First-principles data

With r²SCAN, we obtain for rock-salt tantalum(IV) carbide ((001)-plane biaxial strain: -1.6%) a density of states within about 0.2 eV of the Fermi level of 0.288 states/eV per atom, a mean Fermi velocity of 10.34 10⁵ m/s, an energy relative to the unstrained cell of 16.53 meV/atom and a mean in-plane stress, positive in tension of -15.40 GPa.
Calculations on TiTa2Mo (Fm-3m) with rMS-RPBEl yield a density of states within about 0.2 eV of the Fermi level of 1.455 states/eV per atom, a mean Fermi velocity of 4.546 10⁵ m/s and an energy relative to the Immm structure of 36.20 meV/atom.
Calculations on monoclinic Cs₂CuTe₂ (C2/m) (keeping the Cs₂PdTe₂ lattice) with vdW-DF yield a density of states within about 0.2 eV of the Fermi level of 0.453 states/eV per atom.
With GGA-PBEsol, we obtain for Ti4ZrC2Se (P-6m2) a density of states within about 0.2 eV of the Fermi level of 0.413 states/eV per atom.
Calculations on monoclinic Ge₂IrTa₂ (C2/m) with DFT-LDA yield a density of states within about 0.2 eV of the Fermi level of 0.435 states/eV per atom.
Calculations on tetragonal ruthenium monosilicide (RuSi) (P4/nmm) with GGA-PBEsol yield a density of states within about 0.2 eV of the Fermi level of 0.511 states/eV per atom, a mean Fermi velocity of 3.787 10⁵ m/s, a shear modulus (Hill average) of 79.33 GPa, a Young's modulus (Hill average) of 213.0 GPa, an elastic constant C11 of 291.6 GPa and an elastic constant C12 of 247.0 GPa.
With r²SCAN, we obtain for ZrAl3-type Pd3In (I4/mmm) (+0.5% uniaxial strain along [001]) (remark: doubtful: the average over energy may be far from the value at the Fermi level itself, and can even change the other way) a density of states within about 0.2 eV of the Fermi level of 0.357 states/eV per atom.
With GGA-PBEsol, we obtain for ZnSnGePAs (P1) a density of states within about 0.2 eV of the Fermi level of 0.035 states/eV per atom, a shear modulus (Hill average) of 35.88 GPa, a Young's modulus (Hill average) of 90.92 GPa, a Poisson's ratio (Hill average) of 0.267, a longitudinal speed of sound in a polycrystal of 4.484 km/s and a transverse speed of sound in a polycrystal of 2.529 km/s.
With WC, we obtain for trigonal CoCuSn₂ (P3̄m1) a density of states within about 0.2 eV of the Fermi level of 0.633 states/eV per atom and a mean Fermi velocity of 5.639 10⁵ m/s.
Calculations on rhombohedral Co₅Cu₃ (R3̄m) with GGA-PBEsol yield a density of states within about 0.2 eV of the Fermi level of 1.048 states/eV per atom, a spin polarisation near the Fermi level of -71.46 % and a largest spin moment on one atom of 1.709 μB.
With AM05, we obtain for Sc3Rh4Zn (R-3m) a density of states within about 0.2 eV of the Fermi level of 0.298 states/eV per atom.
Calculations on Ni4Cu3 (I4/mmm) (+0.75% biaxial strain in the (001) plane) with HSE yield a density of states within about 0.2 eV of the Fermi level of 0.368 states/eV per atom, a spin polarisation near the Fermi level of -47.71 % and a largest spin moment on one atom of 0.931 μB.
Calculations on hexagonal Cu₆Ti₂W (P6/mmm) (at a pressure of 4.5 GPa) with LDA (VWN) yield a density of states within about 0.2 eV of the Fermi level of 0.358 states/eV per atom.
Calculations on A15 vanadium-gallium (Pm3̄n) (ISPIN = 1) with GGA-PBEsol yield a density of states within about 0.2 eV of the Fermi level of 1.829 states/eV per atom and an energy relative to the ferromagnetic start of 0.00 meV per V atom.
Calculations on tetragonal Cu₄Ti₃ (I4/mmm) with LDA (VWN) yield a density of states within about 0.2 eV of the Fermi level of 0.632 states/eV per atom.
Calculations on monoclinic AuSb₂Si₄ (C2/m) (biaxially strained by +2% in the (001) plane, cell otherwise fixed) with GGA-PBEsol yield a density of states within about 0.2 eV of the Fermi level of 0.395 states/eV per atom, an energy relative to the unstrained cell of 9.673 meV/atom and a mean in-plane stress, positive in tension of 3.427 GPa.